Computed values

compound	space group	case	theory	remark	result
amorphous SiO2 with 4.1 OH per nm², carrying the product of O-H* + Ru(EtCp)(dmpd) → O-Ru(EtCp)* + Hdmpd	-	reaction Ru(EtCp)* + H2 → RuH* + EtCpH, 1.45 nm² cell	ωB97M-V//r2SCAN+rVV10	not checked against measurements; one patch of a glass that a learned potential made; the precursor's own reaction is doubtful; the reference surface isn't in its lowest form; the reference surface relaxed to a lower form; the saddle may be that of another motion; the slab has a lower form	reaction barrier from the adsorbed state 1.79 eV; apparent activation energy relative to the separated reactants 1.37 eV
wurtzite Al0.83Sc0.17N with In on 16.7% of the cation sites	-	stress-free, one quasi-random Al32Sc8In8N48 cell	DFT (LDA)	-	longitudinal wave velocity along the c axis at constant electric displacement 8.49 km s⁻¹
gaseous Si2H5	-	name: disilanyl radical	ωB97X-D3(BJ)	-	Hirshfeld atomic charge of central Si 0.13 e; Hirshfeld charge q per single-atom H ligand on the central Si -0.06 e; silyl group charge (Hirshfeld) 0.00 e; Hirshfeld spin population on the central Si atom 0.81; unpaired spin population on each terminal H of the central Si from Hirshfeld analysis 0.04; Hirshfeld spin population (N$_α$ − N$_β$) of the SiH₃ moiety 0.12
4H-SiC	-	substitutional Mn on the Si site (MnSi), most stable configuration of each charge state	DFT-HSE06	not checked against measurements	V$_{rel}$ (q = -1, E$_F$ = VBM) 5.2 Å³; relaxation volume in charge state -1 with the Fermi level at the conduction band minimum 4.9 Å³; strain derivative of the defect formation energy, dE_f/dε, for biaxial tension in the (001) plane, q = -1, E$_F$ at the VBM -178 meV/%; linear coefficient of E$_f$(ε) for uniaxial stress in the [100] direction, ε > 0 in tension, charge state -1, ε$_F$ at the VBM -70 meV/%
hydrogen solute at the Σ11[1$\bar{1}$0](113) symmetrical tilt grain boundary in face-centered cubic rhodium	-	1 solute atom per 0.84 nm²	DFT-r2SCAN	only its sign was checked against measurements	Rice-Wang strengthening energy per solute atom (positive = strengthening, negative = embrittling), solute in its most stable site on either fracture surface -0.74 eV; change in work of separation per unit area (solute at its most stable site on either fracture surface) -0.14 J/m²
wurtzite ZnO with Mg on 50% of the cation sites, with the dopants filling whole columns along c	-	stress-free, Zn24Mg24O48 cell, uniform polarization reversal through the layered hexagonal structure	DFT-PBEsol	the same calculation in r2SCAN+rVV10 missed its lab check; real films switch at far lower fields	intrinsic coercive field for forward switching, from the steepest slope of the energy path 10.8 MV/cm; E$_c$ (intrinsic, max. path slope, backward) 10.8 MV/cm
Al	Fm$\bar{3}$m	Mn_Al-H_i pair, supercell of 108 sites, pair distance 3.35 Å, 2 shared host neighbours, H with 4 neighbouring Al	DFT-r2SCAN	not checked against measurements	binding energy E$_b$ (positive values indicate an attractive interaction) 0.035 eV
SiHF3 adsorbed on Mo(110)	-	-	r2SCAN+rVV10//rev-vdW-DF2	the same calculation in rev-vdW-DF2 missed its lab check; some starts fell apart, so it may be short-lived	adsorption energy (negative values indicate binding) -0.34 eV; ΔE$_{form}$ with HF, SiH$_4$ and H$_2$ gases as the energy reference -4.49 eV
clean Si(001)-2×1	-	band of the antisymmetric Sn-H stretch of SnH3 bonded to Si (one mode per cell) at the reacting site after the step SnH4(g) → SnH3* + H* (at the two atoms of one dimer (bare Si and bare Si)), 2.4 nm² cell	rev-vdW-DF2	not checked against measurements; the product may have lower forms	out-of-plane IR intensity per cell 5.2 km/mol
[Sb(OH)(H$_2$O)$_4$]²⁺ = [Sb(OH)$_2$(H$_2$O)$_2$]⁺ + H$_2$O + H⁺ (aqueous)	-	-	PBE0-D3(BJ)/SMD//B3LYP-D4 with no outer waters and a literature proton hydration energy	the same calculation in ωB97M-V/SMD missed its lab check; the method's mean absolute error on like measurements is 4.1 log units	acidity constant pK_a at 25 °C -7.3
NH$_2$ elimination from gaseous TaF$_2$(NH$_2$)⁺ yielding TaF$_2$⁺	-	-	ωB97M-V//ωB97X-D3(BJ)	not checked against measurements	ΔE$_{diss}$(0 K) 5.43 eV
Ru	P63/mmc	in tension along [0001], other stresses relaxed	DFT-r2SCAN	not checked against measurements; in r2SCAN an instability sets in before the peak	engineering strain at the peak of the tensile stress–strain curve 17.5 %